Calculated properties

| formula | space group | system | functional | remark | result |
|---|---|---|---|---|---|
| PtSe1.486S0.514 | P-3m1 | random alloy | r2SCAN+rVV10 | - | mean nearest neighbour distances (Pt–Se) 2.51 Å; mean nearest neighbour distances (Pt–S) 2.41 Å |
| sodium perrhenate (NaReO₄) | I4₁/a | (001) facet, 2 O termination above NaRe | r2SCAN meta-GGA | - | outer atoms move out from slab middle (O) 0.02 Å |
| dicalcium aluminate (Ca₂Al₂O₅) | Fmmm | O-site N, 16n site at (0.22, 0, 0.11), growth conditions most favorable to the defect | r2SCAN with HSE06 band edges | - | formation energy with Fermi level at valence band top (charge +1) 1.42 eV; formation energy with Fermi level at valence band top (charge 0) 2.16 eV; formation energy with Fermi level at valence band top (charge -1) 4.23 eV |
| Lu₂WO₆ | P2/c | (013) facet, half a layer of O termination above O | r2SCAN meta-GGA | - | surface energy 1.03 J/m² |
| Li₃RhH₆ | Pnma | (101) facet, H (out of LiH) termination above Li, Li (out of LiH) and 2 H, from the bulk band edges | HSE06 hybrid DFT | - | electron affinity 2.41 eV |
| Li₂AuSn₂ | I4₁/amd | (001) facet, half a layer of Au termination above LiSn | r2SCAN meta-GGA | - | outer atoms move out from slab middle (Au) -0.67 Å |
| Er₃CuSnS₇ | P6₃ | (11-20) facet, Er termination above Er and 3 S, from the bulk band edges | HSE06 hybrid DFT | 4f levels left out | electron affinity 2.40 eV |
| Ti₂Ru₃As₂ | R3m | interstitial H atom, in the growth regime where the defect forms most readily | r2SCAN with HSE06 band edges | - | formation energy with Fermi level at valence band top (charge +1) 1.28 eV; formation energy with Fermi level at valence band top (charge -1) 2.42 eV |
| diamond cubic silicon | Fd-3m | interstitial Cl atom, in the growth regime where the defect forms most readily | r2SCAN with HSE06 band edges | - | formation energy with Fermi level at valence band top (charge +1) 3.12 eV; formation energy with Fermi level at valence band top (charge 0) 4.24 eV |
| SnAsTe₃ | R3m | - | r2SCAN+rVV10 | - | computed layer band gap 0.00 eV |
| hexagonal lanthana | - | complex formed by a La-site vacancy and an interstitial H atom | HSE06 hybrid DFT | the host may rearrange around v_La–H_i(+1); shallow levels aren't counted | highest stable charge 1 e |
| BaZn₃Sn₄O₁₂ | Im-3 | O-site F, in the growth regime where the defect forms most readily | r2SCAN with HSE06 band edges | - | formation energy with Fermi level in mid gap -0.56 eV |